Calculated properties

With rev-vdW-DF2//r2SCAN+rVV10, we obtain for the reaction Co* + BCl3(g) → [1 B in Co's place, with 1 Cl adsorbed]* + CoCl2(g) at a top Co atom (originally bonded to 5 O) on unpassivated CoO(100) surface (1.42 nm² cell) (remark: not checked against measurements; its electronic state is in doubt) a ΔE$_{rxn}$ of the conversion of -1.28 eV.

Calculations on tetragonal IrTi (r2SCAN structure) with hybrid DFT (HSE06) (remark: the lattice has imaginary phonons at 295 K in one or more functionals) yield an areal ballistic conductance for transport normal to the (001) plane of 1.07 ×10¹⁵ S/m², an areal ballistic conductance for transport normal to the (100) plane of 0.728 ×10¹⁵ S/m², an areal ballistic conductance for transport normal to the (110) plane of 0.745 ×10¹⁵ S/m², an areal ballistic conductance for transport normal to the (101) plane of 0.961 ×10¹⁵ S/m² and an areal ballistic conductance for transport normal to the (111) plane of 0.914 ×10¹⁵ S/m².

Calculations on an In atom (bonded to 7 O at 2.16 to 2.42 Å) in amorphous In-Ga-Zn oxide (In:Ga:Zn = 10:1:1) (defect-free, quenched sample 2) with DFT (r2SCAN) (remark: such values missed their lab check, which had only other elements; a learned potential made the glass) yield a quadrupole coupling constant C_Q of ¹¹⁵In of -131 MHz and a quadrupolar asymmetry parameter η$_Q$ of 0.80.

Calculations on an inhibitor layer of CF3COOH (bound by CF3COOH + OH* → C2O2F3* + H2O) on amorphous HfO2 with 6.7 OH per nm² (1.19 nm² cell) with r2SCAN+rVV10 (remark: this method missed its lab check on layers' densities and losses; one patch of a glass that a learned potential made) yield a reaction energy per added molecule from 0 to 0.8 per nm² of -0.93 eV, a reaction energy per added molecule from 0.8 to 1.7 per nm² of -0.96 eV, a reaction energy per added molecule from 1.7 to 2.5 per nm² of -0.78 eV, a reaction energy per added molecule from 2.5 to 3.3 per nm² of -0.59 eV, a reaction energy per added molecule from 3.3 to 4.2 per nm² of -0.20 eV and a reaction energy per added molecule from 4.2 to 5 per nm² of 0.19 eV.